First-principles data

HSE06 hybrid DFT predicts that monoclinic Nb2Pd (C2/m, No. 12) has a calculated band gap of 0.00 eV.
DFT (PBEsol) gives tetragonal TiVGe (P4/nmm, No. 129) ([001]–[110] shear strain: +3.6%) a density of states within about 0.2 eV of the Fermi level of 0.545 states/eV per atom, a Drude plasma energy (mean over directions) of 3.738 eV, a resistivity times mean free path, ρλ (mean over directions) of 13.74 10⁻¹⁶ Ω m², an energy relative to the unstrained cell of 5.441 meV/atom and a shear stress of 3.289 GPa.